Computed values

According to DFT (PBEsol), a two-dimensional (2D) nanosheet of Mo₂SSe₃ (-1% in-plane uniaxial strain perpendicular to the shortest lattice vector) (remark: doubtful) has an ionization potential of 5.31 eV.
According to r2SCAN meta-GGA, a two-dimensional (2D) nanosheet of molybdenum disulphide (MoS₂) (+1.6% in-plane biaxial strain) has an ionization potential of 6.00 eV.
At the DFT (PBEsol) level, a two-dimensional (2D) nanosheet of Sn₂S₃Se (remark: doubtful) shows an ionization potential of 6.24 eV.
At the DFT-LDA level, a sheet of GaTe (-0.5% biaxial strain in its plane) shows an ionization potential of 5.08 eV.